Cs2Ba2BiI3 (R-3m) | r2SCAN+rVV10 | enthalpy of formation -1.67 eV atom⁻¹
FeCo5Ge6 (Cmmm) | r2SCAN | V/N 13.8 Å³/atom
MgRh4As2 (P42/mnm) | r2SCAN | enthalpy of formation -0.44 eV atom⁻¹
AcZn2GeSi (P4/nmm) | r2SCAN+rVV10 | bulk elastic modulus 79 GPa
CaCoN (P42/mmc) | PBE | enthalpy of formation -0.60 eV atom⁻¹
LaOSe (P21/c) | r2SCAN+rVV10 | magnetization M 0.00 Bohr magnetons per atom
Sr3Al2Bi4 (C2/c) | PBE | enthalpy of formation -0.55 eV atom⁻¹
Li5AlSi2 (P-6m2) | PBE | enthalpy of formation -0.17 eV atom⁻¹
L12 MgAg3 | r2SCAN | magnetization M 0.00 Bohr magnetons per atom
TlLaSe4 (P4/nbm) | r2SCAN+rVV10 | density 6.44 g/cm^3 | crystal binding energy relative to isolated atoms 4.02 eV atom⁻¹
BiMnO2(OH) (Cc) | BEEF-vdW | density 6.14 g/cm^3
Rb2AgIrBr6 (P-3m1) | HSE06 | calculated band gap Eg 2.71 eV
NaAgI2 (P4/mmm) | r2SCAN | enthalpy of formation -0.86 eV atom⁻¹
CuMnO(PO4) (C2/c) | r2SCAN | density 4.32 g/cm^3 | ΔE vs. competing phases 20 meV per atom | crystal binding energy relative to isolated atoms 4.99 eV atom⁻¹
ordered CsI0.75Cl0.25 (P4/mmm) | r2SCAN | density 4.32 g/cm^3 | ΔE vs. competing phases 17 meV per atom | crystal binding energy relative to isolated atoms 2.85 eV atom⁻¹
Rb8Mn4F19 (Pm-3m) | HSE06 | calculated band gap Eg 2.99 eV
DyRhIn (P-62m) | PBE | density 9.83 g/cm^3 | ΔE vs. competing phases -29 meV per atom | D(EF) 0.65 per eV per atom
Na2Li2PbO4 (C2/m) | r2SCAN | enthalpy of formation -1.63 eV atom⁻¹
O1-CoO2 (P-3m1) | r2SCAN+rVV10 (remark: the magnetic order is undecided) | largest site-resolved magnetic moment 0.85 μ_B | volume magnetization μ0M 0.00 T
V5Se4 (I4/m) | r2SCAN | V/N 18.2 Å³/atom
RbBiCd2Se4 (P-3m1) | r2SCAN | density 5.65 g/cm^3 | ΔE vs. competing phases 31 meV per atom | crystal binding energy relative to isolated atoms 2.71 eV atom⁻¹
CaLu2Ag2S5 (Cm) | r2SCAN | bulk elastic modulus 67 GPa
Sc2TiFeRu4 (I41/amd) | r2SCAN | calculated band gap Eg 0.00 eV
Rb2Pt3S4 (Fddd) | HSE06 | calculated direct band gap 2.71 eV